First-principles data

Formula  Space group  Method  G [GPa]  Young's modulus (Y) [GPa]
Mg2CdZn2S5  I-4m2  r²SCAN  24  65
intermetallic LaMg2Ni9  R-3m  r²SCAN  65  169
Ni3PtSb8 (nickel platinum antimonide)  P2/m  r²SCAN  49  127
Li3Ag  Fm-3m  r²SCAN  6  18
Fe3Ir13  Amm2  r²SCAN  183  461
Pd(AsF6)2  P-1  r²SCAN+rVV10  16  40
Pd6CuSb (palladium copper antimonide)  C2/m  r²SCAN  44  122
Zn2Sn2Sb3As  C2  r²SCAN+rVV10  29  73
MoP (molybdenum phosphide)  P-6m2  r²SCAN  146  363
Hf36CuSn18P17 (hafnium copper tin phosphide)  P-3m1  GGA-PBEsol  37  101
TaFeB  Pnma  r²SCAN  187  455
intermetallic Na5SnBi4  P4/mmm  r²SCAN+rVV10  17  43
MnPd12Cu6  R-3  r²SCAN  49  135
BaRh3Ge2 (barium rhodium germanide)  Imma  r²SCAN  68  174
SrRh2O4 (strontium rhodium oxide)  Pmmn  r²SCAN  52  138
intermetallic LiMgPtAl  F-43m  r²SCAN  53  135
Hf2Ti2N3 (hafnium titanium nitride)  C2/m  r²SCAN  138  345
RbTaCl6 (rubidium tantalum chloride)  R-3  r²SCAN+rVV10  9  24
Ca3PdGe3  C2/m  r²SCAN+rVV10  41  102
HfTaB2 (hafnium tantalum boride)  Amm2  r²SCAN  197  467
intermetallic Sc5Sn4  Pnma  r²SCAN  34  88
Sc3CoC4 (scandium cobalt carbide)  Immm  r²SCAN+rVV10  134  325
CsSmZnTe3 (cesium samarium zinc telluride)  Cmcm  r²SCAN+rVV10  14  34
intermetallic Ta4W3  I4/mmm  r²SCAN  76  206
BeCdSi2As4  I-4  r²SCAN  46  115
intermetallic MnIrAl2  P4/mmm  r²SCAN  102  247
Sc5Ir4Si10 (scandium iridium silicide)  P4/mbm  r²SCAN  65  171
In2TeS2  I41md  r²SCAN  12  31
Ag4HgGe2S7  Cc  r²SCAN  14  39
Ra3Sb2O8  R-3m  r²SCAN  29  75
intermetallic MnNi2  Cmmm  r²SCAN  86  222
Hf3Mn2Ga6  Pmmn  r²SCAN  74  182